DFT results

Task: estimate the transition-state theory on rev-vdW-DF2//r²SCAN+rVV10 result for the reaction O-[C3H9Si]* + Hf(MeCp)2Me(OMe) → O-Hf(MeCp)2(OMe)* + [C3H9Si]Me (Hf(MeCp)2Me(OMe) = methoxo(methyl)bis(methylcyclopentadienyl)hafnium) at a full inhibitor layer of (dimethylamino)trimethylsilane (bound by SiMe3(NMe2) + H* → SiC3H9* + C2H7N; 2.8 per nm²), less one molecule per cell, on amorphous SiO2 with 4.1 OH per nm² (1.45 nm² cell, gas at 10 Pa) (remark: not checked against measurements; a spectator ligand has slipped on or left its metal; an unconfirmed saddle; one patch of a glass that a learned potential made; the separated products may be too high; the slab has a lower form; with estimated vibrations).
Answer: log10 of the net rate per site in s⁻¹ at 150 °C, ignoring competing reactions -21.5, log10 of the net rate per site in s⁻¹ at 250 °C, ignoring competing reactions -18.2 and log10 of the net rate per site in s⁻¹ at 350 °C, ignoring competing reactions -15.9

Q: What does transition-state theory on rev-vdW-DF2//r²SCAN+rVV10 give for the reaction [C5H7O2]* + Hf(MeCp)2Me2 → Me* + [C5H7O2]Hf(MeCp)2Me (Hf(MeCp)2Me2 = dimethylbis(methylcyclopentadienyl)hafnium) at a full inhibitor layer of acetylacetone (enol) (bound by Hacac + NH2* → C5H7O2* + NH3; 3.4 per nm²) on a-Si3N4 slab terminated by NH2 (4.3 nm⁻²) and NH (4.3 nm⁻²) (surface cell area 1.16 nm², p = 10 Pa) (remark: not checked against measurements; from a constrained structure, not a true saddle; its edge-sharing tetrahedra may be unusually reactive; one patch of a glass that a learned potential made; the final products' energy is unknown; the slab has a lower form; with estimated vibrations)?
A: The log10 of the net rate per site in s⁻¹ at 150 °C, ignoring competing reactions is -47.8, the log10 of the net rate per site in s⁻¹ at 250 °C, ignoring competing reactions is -39.3 and the log10 of the net rate per site in s⁻¹ at 350 °C, ignoring competing reactions is -33.5.